First-principles data

* Na3Ba3AsSb2 [P-62m]: PET-OMat-S (machine-learned potential) bulk modulus K 27 GPa
* AuGa2AlAs4 [I-42m]: GFN1-xTB (tight binding) elastic constant C44 22.17 GPa, Poisson's ratio (Hill) 0.387, vL (polycrystal) 3.661 km/s, aggregate shear-wave velocity VS 1.570 km/s, Debye temperature from elastic constants 184.5 K
* TiAuZnSn [Pmmm, no. 47]: HSE06 hybrid DFT computed band gap 0.00 eV
* TiTaAlC [P63mc, no. 186]: PBEsol+DMFT maximum long-time d-shell magnetic moment in the paramagnetic phase 0.091 Bohr magnetons, instantaneous d-shell moment (maximum over sites) 1.554 Bohr magnetons, effective mass enhancement 1.063
* ordered LiI0.5Br0.5 [I-42d, no. 122]: DFT-LDA CBM effective mass 0.36 m_0
* Zr3PtNi2Zn3 [P-62m, no. 189]: PET-OMat-S (machine-learned potential) VRH shear modulus G 48.78 GPa, isotropic Young's modulus in the Voigt–Reuss–Hill (VRH) scheme 130.5 GPa, elastic constant C11 198.6 GPa, elastic constant C12 100.1 GPa, elastic constant C13 113.6 GPa, elastic constant C33 158.0 GPa
* ordered Sc2CS0.5Se0.5 [P-6m2, no. 187]: HSE12 (remark: doubtful) computed direct band gap 1.591 eV
* ZrTe2 [R-3m, no. 166], uniaxial [11-20] strain of +1.2%: r2SCAN+D3(BJ) D(E) averaged from about 0.2 eV below to about 0.2 eV above EF 0.198 states/eV per atom, ⟨vF⟩ 4.186 10⁵ m/s, energy relative to the unstrained structure 0.980 meV/atom, σ_uniaxial (tensile > 0) 0.834 GPa
* KLuSe2 [P-3m1, no. 164], (10-10) in-plane biaxial strain of +1%: GGA-PBEsol volume 27.8 Å^3/atom
* MgSn3 [I4/mmm, no. 139]: WC (remark: doubtful) D(E) averaged from about 0.2 eV below to about 0.2 eV above EF 0.526 states/eV per atom, ⟨vF⟩ 9.849 10⁵ m/s
* Ga5N2As3 [R3m, no. 160], external pressure of 3 GPa: AM05 computed band gap 0.00 eV
* Ti2NbSn [Fm-3m]: PET-OMat-S (machine-learned potential) VRH shear modulus G 40.12 GPa, isotropic Young's modulus in the Voigt–Reuss–Hill (VRH) scheme 109.2 GPa, elastic constant C11 168.1 GPa, elastic constant C12 112.9 GPa, elastic constant C44 51.51 GPa, Poisson's ratio (Hill) 0.361
* NbNi4 [I4/m]: r2SCAN-L computed band gap 0.00 eV
* ordered In0.6Al0.4Sb0.4As0.6 [R3m, no. 160], +2% [1-100] uniaxial strain, lateral dimensions fixed: r2SCAN meta-GGA lowest q = 0 optical phonon frequency ν_opt (minus sign if imaginary) 30.93 cm⁻¹
* chalcopyrite BeSiAs2 [I-42d, no. 122]: r2SCAN meta-GGA elastic constant C44 77.74 GPa, Γ-point frequency of the computational cell's topmost phonon branch 554.6 cm⁻¹, Poisson's ratio (Hill) 0.198, vL (polycrystal) 6.431 km/s, aggregate shear-wave velocity VS 3.947 km/s, Debye temperature from elastic constants 486.3 K
* SnTaNbSO5 [Cm, no. 8]: r2SCAN meta-GGA ΔHf -2.27 eV atom⁻¹